When the dissociation of adsorbed CH3CH2C into adsorbed CH3CHC and H on Ni/Si-terminated NiSi(010) (b < a < c setting) is calculated with optB88-vdW//rev-vdW-DF2 (remark: the same calculation in rev-vdW-DF2 missed its lab check), the activation barrier from the adsorbed reactant is 0.65 eV.